First-principles data

[PBE0-D3(BJ) on r2SCAN+rVV10 geometries] non-crystalline HfSiO4, reaction Hf-O + H2O → Hf-OH + H-O of one molecule with one Hf-O bond, at one 2.24 Å bond picked as typical, with the attacked Hf bonded to 6 O, and the leaving O to 1 Si and 2 Hf at angles of 104° and 127° to the bond (remark: not checked against measurements; a learned potential made the glass; other bonds change too; the search is unsure in glasses with a metal): relative energy ΔE of the reactant complex (free gas + empty glass = 0) = -0.74 eV
[r2SCAN + T-matrix and Boltzmann transport] zinc-blende aluminum phosphide, As substituting for Al, charge +2, no free-carrier scattering, 1e20 defects/cm³ (remark: this method missed its lab check on dopants that give free carriers): κ_lat at 300 K with the defects modeled as pure mass disorder = 61.0 W/(m·K)
[harmonic transition-state theory on rev-vdW-DF2] the reaction C2* → 2 C* on Si-terminated TaSi2(10-12) (remark: this method missed its lab check on barriers; the saddle has no imaginary mode on a rigid slab): log10 of the rate constant of the forward reaction in s⁻¹ at 200 °C = -0.1, log10 of the rate constant of the forward reaction in s⁻¹ at 300 °C = 2.2, log10 of the rate constant of the forward reaction in s⁻¹ at 400 °C = 3.9
[optB88-vdW//rev-vdW-DF2] the reaction CNH* → NH* + C* on Mo(111) (remark: the same calculation in rev-vdW-DF2 missed its lab check): forward activation barrier from the adsorbed reactant = 0.57 eV
[ωB97M-V/SMD//B3LYP-D4] fifth intermediate in the aqueous cleavage of the Si-N bond of Si(NH2)2F-NHSiH3 (a cluster model of silicon nitride) by H3PO4, 1 further explicit water, etchant at 1 mol/L, associative path; at this point: adduct: Wiberg bond order (WBO) of the silicon–nitrogen bond to the leaving group = 0.45, IAO atomic charge at the Si centre = 1.82 e, IAO partial charge of the leaving nitrogen atom = -0.92 e
[rev-vdW-DF2] Mo_5/graphene, lowest form found, unreacted with the surface (remark: the same calculation in r2SCAN+rVV10 missed its lab check; the program warned about an electronic state): energy gain per atom on clustering of isolated adatoms (positive if clustering is favorable) = 3.33 eV, E_detach (one atom to an isolated adatom) = 4.27 eV, ΔE per atom relative to bulk metal = 3.04 eV, average binding energy per atom of the supported cluster, free-atom reference (positive = bound) = 3.72 eV, energy cost of dividing into two surface-bound clusters with 3 and 2 atoms = 4.48 eV
[optB88-vdW//r2SCAN+rVV10] bare Ru(0001) surface, reaction Ru(PhEt)(Et-chd) → Ru(PhEt)* + Et-chd* (Ru(PhEt)(Et-chd) = (1-ethyl-1,4-cyclohexadiene)(ethylbenzene)ruthenium), 1.01 nm² cell (remark: r2SCAN+rVV10 missed its lab check on barriers; a higher saddle may lie on the way; crowded by its periodic images; the adsorbed molecule has a nearly broken bond): activation barrier from the adsorbed state = 0.97 eV
[LDA] wurtzite GaN with 33.3% La on the cation sublattice, (0001) film at -2% biaxial strain, one quasi-random Ga32La16N48 cell, single domain (remark: not checked against measurements): piezoelectric tensor component e31 = -1.03 C m⁻², piezoelectric tensor component e15 = -0.75 C m⁻², piezoelectric modulus e31,f of a laterally clamped film = -1.18 C m⁻²